First-principles data

[r²SCAN] orthorhombic MgHg2ZnO4 (space group Pmmm): length of lattice vector a = 3.300 Å, lattice parameter b = 4.615 Å, lattice parameter c = 6.584 Å, volumetric mass density = 9.190 g/cm3, mean nearest-neighbor separation = 2.307 Å, shortest Mg–X distance (X in the first shell) = 2.307 Å
[SevenNet-l3i5 (machine-learned potential)] trigonal ScInGa2O6 (space group P-3m1): stiffness matrix element C44 = 93.06 GPa, isotropic Poisson ratio (VRH) = 0.310, isotropic aggregate V_P = 6.931 km/s, polycrystalline transverse sound velocity = 3.635 km/s, Debye temperature from elastic constants = 534.0 K
[SevenNet-l3i5 (machine-learned potential)] BaHfZn2 (space group P4/mmm), +2% uniaxial strain along [110], other dimensions held (remark: doubtful: it relaxed to a cell whose proportions differ from the given one's by over 8%): wavenumber of the lowest-lying optical phonon at the Brillouin zone centre (negative if imaginary) = 57.33 cm^-1
[SevenNet-l3i5 (machine-learned potential)] MoNbCN (space group R3m): cell volume per atom = 11 Å3/atom
[GGA-PBEsol] orthorhombic CsSnBr3: calculated smallest direct gap = 2.398 eV
[GGA-PBEsol] monoclinic ordered Sn0.25Si0.75O2 (space group P2/m), +0.75% axial strain in the [001] direction: wavenumber of the lowest-lying optical phonon at the Brillouin zone centre (negative if imaginary) = 173.2 cm^-1, relative permittivity ε_r (electronic contribution, averaged over directions) = 3.788, n_∞ (orientational average) = 1.946
[r²SCAN] orthorhombic In2TeP (space group Imma): E_form = -0.1 eV per atom
[RPBE] orthorhombic TiWSi4 (space group Amm2): mean density of states in a window of roughly ±0.2 eV centred on E_F = 0.556 states/eV per atom
[GGA-PBE] tetragonal In3PSb2 (space group I4/mmm): cell volume per atom = 27 Å3/atom
[HSE06@PBE] trigonal InGa3SeS3 (space group P3m1), +1.6% biaxial strain in (0001), no Poisson relaxation: calculated band gap = 1.6 eV
[rSCAN] rock salt TiN (space group Fm-3m): calculated band gap = 0.0 eV; vs lab value: band gap 0 eV (rock-salt (B1), a metal, no gap)
[HSE06@PBE] hexagonal GeSb4Te7 (space group P-3m1) (remark: doubtful: the step to a band edge, which was taken from another method's bands, may not hold here): calculated smallest direct gap = 0.265 eV